- o-hafnium dioxide (space group Pca21, #29), tungsten on the hafnium site (W_Hf), charge -1, spin 3/2, about C1 symmetry, nucleus: O with 3 Hf at 2.10 to 2.23 Å and 1 W at 2.23 Å, 2.23 Å from the atom with the most spin: HSE06 (remark: the electron may be partly the host's own) principal component of A(¹⁷O) with the smallest absolute value -1.70 MHz, intermediate-magnitude principal value of the ¹⁷O hyperfine tensor -4.85 MHz, principal component of A(¹⁷O) with the largest absolute value -6.81 MHz, A_iso^core(¹⁷O) 1.03 MHz
- corundum (aluminium oxide), calcium-vacancy pair (Ca_Al–V_Al), charge -3, spin 1/2, about C1 symmetry, nucleus: O with 4 Al at 1.87 to 2.05 Å, 2.74 Å from the atom with the most spin: HSE06 principal component of A(¹⁷O) with the smallest absolute value -0.62 MHz, intermediate-magnitude principal value of the ¹⁷O hyperfine tensor -0.69 MHz, principal component of A(¹⁷O) with the largest absolute value -17.3 MHz, A_iso^core(¹⁷O) 4.39 MHz